DFT results

When interstitial titanium atom at a 90° Shockley partial dislocation in Si (Fd-3m) (Burgers vector 1/6⟨112⟩, line along ⟨110⟩, glide plane (111), core structure: glide set, with the double-period reconstruction, one defect per 15.4 Å of line) is calculated with r2SCAN meta-GGA, the distance from Ti to its nearest atom (at the core, charge +1) is 2.52 Å, the Löwdin charge of Ti (at the core, charge +1) is 0.62 e, the Hirshfeld moment of Ti (at the core, charge +1) is 1.58 μB, the distance of its best site from the core's centre (charge +1) is 1.7 Å and the excess Voronoi volume of its best site in the clean core (charge +1) is 3.1 %.